First-principles data

an O vacancy near the interface of monoclinic HfO2(001) on amorphous SiO2, 2.5 Å into the monoclinic HfO2 from interface 1, at a site bonded to 4 Hf by DFT-r2SCAN (remark: one site in one model; shallow levels aren't counted) => stable charge state with the Fermi level at the VBM of monoclinic HfO₂ 2 e, stable q for E_F = CBM of monoclinic HfO₂ -1 e